Simulation summary

Calculations on a gain peak (mostly the C-C stretch of CH bonded to two C and Hf; the lower in wavenumber of 2 such) in the infrared difference spectrum (after less before, reacting groups only, field normal to the surface, 20 cm-1 line width) of the step O-H* + HfCp2Cl2 → O-Hf(C5H5)2Cl* + HCl on SiO2(101) (α-cristobalite, 4.9 single silanols/nm²) (1.6 nm² cell) with r2SCAN+rVV10 (remark: such values missed their lab check in r2SCAN+rVV10; the product may have lower forms) yield a harmonic wavenumber of 1155 cm-1.